r2SCAN meta-GGA run on PbNbF7 in P21/m finished: electron mass (along [10−1]) = 3.1 m_e, electron mass (along b) = 18 m_e, electron mass (at 19° from [101]) = 20 m_e
r2SCAN+rVV10 run on orthorhombic BiLi2K in Pmmn finished: electron mass (along b) = 0.16 m_e, electron mass (along a) = 0.17 m_e, electron mass (along c) = 0.22 m_e